Simulation summary

Calculations on the (010) facet of CoCuInBi (space group Pmc2<sub>1</sub>) (5.5 Å thick film) with DFT-HSE06 yield a N(E) within ~0.2 eV of E<sub>F</sub> of 0.233 states/eV per atom and a largest atomic spin magnetic moment of 1.917 μ_B.